Computed values

amorphous Si3N4 film surface with NH2 and NH site densities of 4.3 and 4.3 nm⁻², respectively, RuO4 adsorbed on a full inhibitor layer of CF3COOH (bound by CF3COOH + NH2* → C2O2F3* + NH3; 3.4 per nm²), 1.16 nm² cell
functional: r2SCAN+rVV10
remark: not checked against measurements; one patch of a glass that a learned potential made; the slab has a lower form
adsorption energy for molecular (undissociated) adsorption, negative if favorable: -0.61 eV

bare Ru(0001), H2 adsorbed, 1.01 nm² cell
functional: optB88-vdW//r2SCAN+rVV10
remark: not checked against measurements; the adsorbed molecule has a nearly broken bond
adsorption energy for molecular (undissociated) adsorption, negative if favorable: -0.43 eV

a-SiO2 with a surface OH coverage of 4.1 per nm², H2 adsorbed on a full inhibitor layer of 2,2,6,6-tetramethyl-3,5-heptanedione (enol) (bound by Hthd + OH* → C11H19O2* + H2O; 1.4 per nm²), 1.45 nm² cell
functional: ωB97M-V//r2SCAN+rVV10
remark: r2SCAN+rVV10 missed its lab check on layers' densities and losses; one patch of a glass that a learned potential made; the reference surface relaxed to a lower form; the slab has a lower form
adsorption energy for molecular (undissociated) adsorption, negative if favorable: -0.11 eV

bare W(110) slab, MoCl5 adsorbed on a full inhibitor layer of iodoethane (bound by EtI → C2H4* + I* + ½ H2; 2.7 per nm²), 1.48 nm² cell
functional: rev-vdW-DF2//r2SCAN+rVV10
remark: not checked against measurements; it binds more strongly between the inhibitors; the adsorbed precursor is ionized, so this holds only at about one per cell
adsorption energy for molecular (undissociated) adsorption, negative if favorable: -1.37 eV

bare TiN(100), bis(tert-butylimido)bis(dimethylamido)molybdenum adsorbed on a full inhibitor layer of pyridine (bound by pyridine → C5H4N* + ½ H2; 4.5 per nm²), less one molecule per cell,, 1.78 nm² cell
functional: r2SCAN+rVV10
remark: not checked against measurements
adsorption energy for molecular (undissociated) adsorption, negative if favorable: -0.73 eV

bare Mo(110) slab, Mo(CO)6 adsorbed on a full inhibitor layer of butanal (bound by butanal → C4H7O* + ½ H2; 5.9 per nm²), 1.54 nm² cell
functional: optB88-vdW//r2SCAN+rVV10
remark: not checked against measurements
adsorption energy for molecular (undissociated) adsorption, negative if favorable: -0.60 eV

amorphous Al2O3 with 7.2 OH per nm², MoCl5 adsorbed on a full inhibitor layer of HCOOH (bound by HCOOH + OH* → CHO2* + H2O; 4.5 per nm²), less one molecule per cell,, 1.11 nm² cell
functional: optB88-vdW//r2SCAN+rVV10
remark: not checked against measurements; one patch of a glass that a learned potential made; the slab has a lower form
adsorption energy for molecular (undissociated) adsorption, negative if favorable: -1.56 eV

bare Cu(111) slab, benzotriazole adsorbed, 0.88 nm² cell
functional: r2SCAN+rVV10
adsorption energy for molecular (undissociated) adsorption, negative if favorable: -1.11 eV